{"formula": "Mg3SSe2", "sg": "Cc", "xc": "DFT (PBEsol)", "remark": "doubtful", "orientationally averaged effective hole mass (harmonic average) [m0]": 0.570}
{"formula": "Lu2MgO6Ti", "sg": "No. 148", "xc": "DFT (r2SCAN)", "orientationally averaged effective hole mass (harmonic average) [m0]": 0.995}
{"formula": "CuNbO3", "sg": "No. 2", "xc": "hybrid DFT (HSE06)", "remark": "doubtful", "orientationally averaged effective hole mass (harmonic average) [m0]": 1.506}
{"formula": "Se3Tl2Zr", "sg": "No. 11", "xc": "DFT (r2SCAN)", "orientationally averaged effective hole mass (harmonic average) [m0]": 0.331}
{"formula": "Ba2S3SiTe", "sg": "No. 9", "xc": "TASK", "remark": "doubtful", "orientationally averaged effective hole mass (harmonic average) [m0]": 0.717}
{"formula": "AlIn4N5", "sg": "No. 119", "xc": "SCAN", "orientationally averaged effective hole mass (harmonic average) [m0]": 0.148}
{"formula": "BeCdSSe", "sg": "No. 156", "xc": "DFT (LDA)", "orientationally averaged effective hole mass (harmonic average) [m0]": 0.330}
{"formula": "BiCaIO2", "sg": "No. 63", "xc": "DFT (PBEsol)", "remark": "doubtful", "orientationally averaged effective hole mass (harmonic average) [m0]": 1.569}
{"formula": "MnZnF4", "sg": "P21/c", "xc": "DFT (PBEsol)", "remark": "not the ground state; doubtful", "orientationally averaged effective hole mass (harmonic average) [m0]": 2.552}
{"formula": "In4S3Se", "case": "two-dimensional structure", "xc": "rSCAN", "orientationally averaged effective hole mass (harmonic average) [m0]": 3.909}
{"formula": "PtS6SnTi", "sg": "No. 8", "case": "two-dimensional structure, 1L nanosheet", "xc": "rVV10", "orientationally averaged effective hole mass (harmonic average) [m0]": 0.361}
{"formula": "KLiTe2Zn", "sg": "No. 119", "xc": "DFT (r2SCAN)", "remark": "doubtful", "orientationally averaged effective hole mass (harmonic average) [m0]": 0.704}
{"formula": "I6InY", "sg": "No. 5", "xc": "r²SCAN+D3(BJ)", "orientationally averaged effective hole mass (harmonic average) [m0]": 1.108}
{"formula": "Al2GaLi3O6", "sg": "No. 8", "xc": "DFT (PBEsol)", "remark": "doubtful", "orientationally averaged effective hole mass (harmonic average) [m0]": 1.397}
{"formula": "AlAs2Ga2P", "sg": "No. 44", "xc": "HLE16", "orientationally averaged effective hole mass (harmonic average) [m0]": 0.245}
{"formula": "calcium orthogermanate", "sg": "No. 70", "xc": "DFT (r2SCAN)", "orientationally averaged effective hole mass (harmonic average) [m0]": 1.617, "G_VRH [GPa]": 44.88, "VRH-averaged elastic modulus E [GPa]": 117.3, "Voigt-Reuss-Hill Poisson ratio ν_VRH": 0.307, "longitudinal wave speed c_L in a polycrystal [km s⁻¹]": 6.607, "transverse sound velocity v_t of the polycrystalline aggregate [km s⁻¹]": 3.487}